{"formula": "CsVP2S7", "sg": "C2, no. 5", "case": "Ge_P center, 1-in-6 replacement", "xc": "r2SCAN+D3(BJ)", "remark": "doubtful: it includes the strain energy of another functional's geometry", "substitution energy [eV]": 0.34}
{"formula": "MgAg2GeS4", "sg": "I-4", "case": "Sn substituting for Ge, 1 in 5", "xc": "PBEsol", "substitution energy [eV]": -0.01}
{"formula": "CaPt3B", "sg": "P-6m2, no. 187", "case": "C_B center, 1-in-6 replacement", "xc": "vdW-DF3-opt2", "remark": "doubtful: it includes the strain energy of another functional's geometry", "substitution energy [eV]": 2.84}
{"formula": "Hf2Te3", "sg": "R-3, no. 148", "case": "Se_Te center, 1-in-18 replacement", "xc": "HSE06", "remark": "doubtful: it includes the strain energy of another functional's geometry", "substitution energy [eV]": -0.67}
{"formula": "AgZnBi", "sg": "C2/m", "case": "Cu substituting for Zn, 1 in 8", "xc": "AM05", "remark": "doubtful: it includes the strain energy of another functional's geometry", "substitution energy [eV]": 0.18}
{"formula": "SrZnOTe", "sg": "P21, no. 4", "case": "In_Zn center, 1-in-8 replacement", "xc": "MACE-MPA-0+D3(BJ) (machine-learned potential)", "substitution energy [eV]": 0.67}
{"formula": "InSiTe3", "sg": "P-31m, no. 162", "case": "Fe_In center, 1-in-6 replacement", "xc": "rVV10", "remark": "doubtful", "substitution energy [eV]": 1.32}
{"formula": "Ag3Cu3Sn2", "sg": "P4mm, no. 99", "case": "Al_Sn center (next to 4 Ag and 8 Cu), 1-in-8 replacement", "xc": "SevenNet-l3i5 (machine-learned potential)", "substitution energy [eV]": -0.60}
{"formula": "Zr8Ni3Au", "sg": "C222", "case": "Pt substituting for Ni (site 1 of 3), 1 in 9", "xc": "MACE-MPA-0 (machine-learned potential)", "substitution energy [eV]": -1.36}
{"formula": "Ti2Ta", "sg": "P21/m, no. 11", "case": "Nb_Ti center (site 1 of 8), 1-in-32 replacement", "xc": "MACE-MPA-0 (machine-learned potential)", "substitution energy [eV]": 0.03}
{"formula": "Pd2NiSn4", "sg": "R-3m", "case": "Ga substituting for Sn (7-fold site), 1 in 16", "xc": "MS-PBEl", "remark": "doubtful: it includes the strain energy of another functional's geometry", "substitution energy [eV]": -0.19}
{"formula": "In3S4", "sg": "I41/amd", "case": "Ga substituting for In (6-fold site), 1 in 12", "xc": "r2SCAN+D3(BJ)-ATM", "substitution energy [eV]": 0.23}
{"formula": "L12 PtNi3", "case": "Au_Ni center, 1-in-24 replacement", "xc": "HSE06", "remark": "doubtful: the cell isn't fully relaxed", "substitution energy [eV]": -0.40}
{"formula": "Zr3Zn4Se", "sg": "I4/mcm, no. 140", "case": "S_Se center, 1-in-4 replacement", "xc": "r2SCAN+SOC", "substitution energy [eV]": -0.77}
{"formula": "Be2GeSiP4", "sg": "I-4, no. 82", "case": "S_P center, 1-in-16 replacement", "xc": "PBEsol", "substitution energy [eV]": 0.20}
{"formula": "NaInGe", "sg": "F-43m, no. 216", "case": "Hg_Na center, 1-in-8 replacement", "xc": "r2SCAN", "substitution energy [eV]": 1.51}